Computed values

At the transition-state theory on r2SCAN+rVV10 level, the reaction [C4H9S]* + RuCp2 → C5H5* + [C4H9S]Ru(C5H5) (RuCp2 = bis(cyclopentadienyl)ruthenium) at a full inhibitor layer of butanethiol (bound by BuSH → C4H9S* + ½ H2; 5.7 per nm²) on bare Ru(0001) (1.57 nm² cell, gas at 10 Pa) (remark: not checked against measurements; a higher saddle may lie on the way; an inhibitor lifts off the surface, over an unknown barrier; from a constrained structure, not a true saddle; includes a rearrangement of the surface; the top may be a constrained point on the way into the layer; with estimated vibrations) shows a log10(net TOF / s⁻¹) at 150 °C, without competing reactions of -42.8, a log10(net TOF / s⁻¹) at 250 °C, without competing reactions of -34.7 and a log10(net TOF / s⁻¹) at 350 °C, without competing reactions of -29.2.

According to transition-state theory on optB88-vdW//r2SCAN+rVV10, the reaction O-H* + Ru(tmm)(CO)3 → O-Ru(CO)3(tmm·H)* (Ru(tmm)(CO)3 = tricarbonyl(trimethylenemethane)ruthenium) at a full inhibitor layer of butanoic acid (bound by nPrCOOH + OH* → C4H7O2* + H2O; 0.7 per nm²) on methylated amorphous SiO2 (a model of SiOCH), with 2.8 Si-CH3 and 1.4 OH per nm² (1.45 nm² cell, gas at 10 Pa) (remark: not checked against measurements; one patch of a glass that a learned potential made; the product can fall back, so it assumes a further step that takes 1 s; the slab may have a lower form; with estimated vibrations) has a log10(net TOF / s⁻¹) at 150 °C, without competing reactions of -25.9, a log10(net TOF / s⁻¹) at 250 °C, without competing reactions of -23.6 and a log10(net TOF / s⁻¹) at 350 °C, without competing reactions of -22.0.